DFT results

Formula	Symmetry	Theory	Formation energy from the elements [eV atom⁻¹]
NaBeAs	P-6m2	r²SCAN	-0.5
ScIr3B2	P6/mmm	PBEsol	-0.6